- tetragonal HfTiNbMn₃ (I4/mmm): BEEF-vdW (remark: doubtful) mixing energy relative to Ti₂NbMn₃ and Hf₂NbMn₃ in the P4/mmm structure 11.82 meV atom⁻¹